Calculated properties

With PBE+D3, we obtain for wurtzite zinc(II) sulfide [P6$_{3}$mc] (under biaxial strain of +2.4% in the (0001) plane) a strain energy E$_{s}$ of 9.657 meV per atom and a mean in-plane stress (negative in compression) of 3.581 GPa.

Calculations on AlVO4 [P63mc] with HSE03 yield a theoretical E$_{gap}$ of 4.49 eV.

Calculations on Fe2PI [R3m] (on the lattice of Mn2PI) with PBE (remark: doubtful) yield a D(E) averaged from about 0.2 eV below to about 0.2 eV above E$_{F}$ of 0.501 states/eV per atom, an average Fermi velocity of 2.456 10⁵ m/s, an electron spin polarization in an energy window around E$_{F}$ of -8.05 % and a highest spin magnetic moment among all atomic sites of 2.713 μB.

Calculations on Zn$_{4}$Mg$_{3}$O$_{7}$ [Imm2] (sheared by +2.25% between the [010] and [100] axes) with rigid-ion Morse (force field) yield a strain energy E$_{s}$ of 0.249 meV per atom and a stress in shear of 0.300 GPa.

Calculations on Fe$_{13}$Er$_{3}$C$_{2}$ [P6/mmm] with PBE yield a mean atomic volume of 13.0 Å³ per atom.

With PBE, we obtain for ScInAlN3 [P3m1] a ΔH$_{f}$ of -0.84 eV atom⁻¹.

With LDA, we obtain for ordered CuSe$_{0.5}$Te$_{0.5}$ [P$\bar{6}$m2] (remark: without LO-TO splitting) a highest optical phonon frequency at Γ of 198 1/cm.

With optB88-vdW, we obtain for Ta$_{2}$SrBa$_{3}$O$_{9}$ [P6$_{3}$/mmc] a hole eff. mass (directional harmonic avg.) of 2.388 m0.

Calculations on SrCaF4 [R-3m] with PBE yield a ΔH$_{f}$ of -4.06 eV atom⁻¹.

Calculations on Al$_{3}$Co$_{2}$Sm [P6/mmm] (under biaxial strain of +1.5% in the (0001) plane) with PBEsol yield an out-of-plane strain normal to (0001) of -1.400 %.

Calculations on macedonite (lead titanium oxide) (under uniaxial strain of +1.6% in the [110] direction) with WC yield a theoretical minimum direct band gap of 2.015 eV.

Calculations on Ti$_{2}$ZrO$_{6}$ [C2] with PBEsol yield a mean atomic volume of 21.0 Å³ per atom.

With r2SCAN+rVV10, we obtain for In$_{2}$B$_{4}$N$_{3}$P$_{3}$ [P3m1] a theoretical E$_{gap}$ of 0.00 eV.

With PBE, we obtain for ZnHgSiSe$_{4}$ [I$\bar{4}$] an electron band mass of 0.15 m0.

With PBE, we obtain for AlGa$_{4}$InP$_{6}$ [P3m1] a hole eff. mass (directional harmonic avg.) of 0.325 m0.

With PBE+U, we obtain for CsK2CrO3 [Cmcm] a net spin moment of 0.00 μ_B/atom.

With PBEsol, we obtain for ordered AlP$_{0.5}$As$_{0.5}$ [R3m] a hole eff. mass (directional harmonic avg.) of 0.275 m0.

With PBEsol, we obtain for 4H-germanium (under biaxial strain of +2% in the (0001) plane) (remark: doubtful) a strain energy E$_{s}$ of 8.493 meV per atom.

Calculations on ordered W$_{0.75}$Mo$_{0.25}$Se$_{2}$ [P$\bar{6}$m2] (constrained to the W$_{3}$MoS$_{8}$ lattice) with r2SCAN+rVV10 yield a second-order elastic constant C$_{13}$ of 46.18 GPa, a second-order elastic constant C$_{33}$ of 152.1 GPa, a second-order elastic constant C$_{44}$ of 43.71 GPa and a Poisson's ratio ν$_{H}$ in the Hill approximation of 0.236.

With r²SCAN, we obtain for Sn$_{3}$TiS$_{4}$Se$_{4}$ [Cm] (under uniaxial strain of +1.5% in the [100] direction) a lattice constant a of 12.83 Å, a b of 7.531 Å, a unit-cell parameter c of 7.395 Å, a crystallographic density D$_{x}$ of 4.709 g/cm3, an average nearest-neighbour interatomic distance of 2.554 Å and a smallest first-neighbour distance of titanium of 2.400 Å.

Calculations on MgGaScO$_{4}$ [R3m] with PBE yield a theoretical E$_{gap}$ of 3.00 eV.

Calculations on Mo$_{3}$WS$_{3}$Se$_{5}$ [Pm] with GFN1-xTB (tight binding) (remark: doubtful: it relaxed to a cell whose proportions differ from the given one's by over 8%) yield a theoretical E$_{gap}$ of 1.00 eV.

Calculations on HgPbSeTe [Pmm2] with PBE yield a ΔH$_{f}$ of -0.21 eV atom⁻¹.

Calculations on a freestanding sheet of ordered W$_{0.5}$Mo$_{0.5}$S$_{2}$ with PET-OMAD-S (machine-learned potential) yield a mean 2D Young's modulus of 122.5 N/m.

With PET-OMAD-S+D3(BJ) (machine-learned potential), we obtain for tungsten disulphide [P6$_{3}$/mmc] (uniaxially strained by +2% along [11$\bar{2}$0], zero transverse strain) a strain energy E$_{s}$ of 5.157 meV per atom and a tension-positive uniaxial stress of 4.964 GPa.

Calculations on dolomite-type CaB$_{2}$SnO$_{6}$ (-1.5% equibiaxial strain in (10$\bar{1}$0), other strain components zero) with CHGNet 0.3.0 (machine-learned potential) yield a strain energy E$_{s}$ of 3.735 meV per atom and a mean in-plane stress (negative in compression) of -3.684 GPa.

Calculations on a freestanding sheet of NbOBrI (-0.75% in-plane biaxial strain) with PBEsol yield a hole eff. mass (directional harmonic avg.) of 5.744 m0, a strain energy E$_{s}$ of 1.169 meV per atom and an average in-plane stress σ$_{2D}$ (+ tensile, − compressive) of -0.809 N/m.

With PBE, we obtain for CuPt$_{2}$Co [P2/m] a net spin moment of 0.56 μ_B/atom.

Calculations on Bi2TeI [R-3m] (-3.6% biaxial strain in the (0001) plane, other dimensions held) with HSE06+D3(BJ) (remark: doubtful: the step to a band edge, which was taken from another method's bands, may not hold here) yield a theoretical E$_{gap}$ of 0.32 eV.

With r²SCAN, we obtain for α-lithium metaaluminate (under uniaxial strain of -1.5% in the [0001] direction) a strain energy E$_{s}$ of 1.540 meV per atom and a tension-positive uniaxial stress of -4.155 GPa.

With r²SCAN, we obtain for BiInNi$_{2}$ [P4mm] a D(E) averaged from about 0.2 eV below to about 0.2 eV above E$_{F}$ of 0.422 states/eV per atom and an average Fermi velocity of 5.303 10⁵ m/s.

Calculations on cadmium gallium oxide [R3m] (sheared by +4.5% between the [1$\bar{1}$00] and [0001] axes) with GFN1-xTB (tight binding) yield a strain energy E$_{s}$ of 0.640 meV per atom and a stress in shear of 0.326 GPa.